Computed values

| crystal | functional | shortest distance across [Å] | interface dipole [eV] |
|---|---|---|---|
| cubic YB12(110) deposited on cubic ZnS(110) | r2SCAN+rVV10 | 1.95 | -0.238 |
| hexagonal close-packed Os(0001) deposited on rhombohedral Al2O3(0001) | r2SCAN+rVV10 | 2.46 | 2.49 |